{"formula": "rhombohedral Sr2Mg2Ag15", "sg": "R-3m", "xc": "DFT (r2SCAN)", "width of hyperbolic range [eV]": 0.00, "mean interband ε2 from 800 to 2500 nm": 36}
{"formula": "tetragonal Ta4Nb4Pd", "sg": "I4/mmm", "xc": "DFT (r2SCAN)", "states at Fermi level with spin-orbit coupling [per eV per atom]": 0.78}
{"formula": "tetragonal La5Au2Bi", "sg": "I4/mcm", "xc": "DFT (r2SCAN)", "volume [Å³/atom]": 31.6}
{"formula": "VCr4Al", "sg": "F-43m", "xc": "DFT (r2SCAN)", "volume [Å³/atom]": 12.4}